Calculated properties

uncovered (0001) face of ruthenium, surface Ru atom (bonded to 9 Ru, and to W of the adsorbate; 0.1 Å above the adsorbate-free surface's top heavy atom; one of 2 alike) beside the adsorbed product of the step WF4* → WF3* + F* (earlier: WF6 dissociates at its bond to F, then the fragment gives F to the face), coverage 0.99 per nm²
functional: r2SCAN+rVV10
remark: the product may have lower forms
shortest bond length Ru-Ru: 2.59 Å
longest bond length Ru-Ru: 2.94 Å
bond length Ru-W (to the adsorbate): 2.37 Å